Calculated properties

derived from perturbation theory for the dielectric response (r2SCAN) gives ZrNBr (Pmmn, No. 59) an in-plane birefringence of 0.136.
derived from perturbation theory for the dielectric response (r2SCAN) predicts that AgC<sub>4</sub>N<sub>3</sub> (P2<sub>1</sub>/m, No. 11) has an in-plane birefringence of 0.472.
derived from perturbation theory for the dielectric response (r2SCAN) gives GaSe (C2/m, No. 12) an in-plane birefringence of 0.169.
derived from perturbation theory for the dielectric response (r2SCAN) gives NbS<sub>2</sub>ICl (P-1, No. 2) an in-plane birefringence of 0.222.
derived from perturbation theory for the dielectric response (r2SCAN) gives HgInTeCl<sub>3</sub> (P2<sub>1</sub>/m, No. 11) an in-plane birefringence of 0.088.
derived from perturbation theory for the dielectric response (r2SCAN) gives LaBr<sub>4</sub>O<sub>2</sub>(ClO<sub>2</sub>) (P-1, No. 2) an in-plane birefringence of 0.695.
derived from perturbation theory for the dielectric response (r2SCAN) predicts that PdSeO<sub>3</sub> (P2<sub>1</sub>/m, No. 11) has an in-plane birefringence of 0.144.
derived from perturbation theory for the dielectric response (r2SCAN) predicts that Hf<sub>2</sub>GeN<sub>2</sub>I<sub>4</sub> (Amm2, No. 38) has an in-plane birefringence of 0.393.
derived from perturbation theory for the dielectric response (r2SCAN) gives PdBrF (P2/c, No. 13) an in-plane birefringence of 0.652.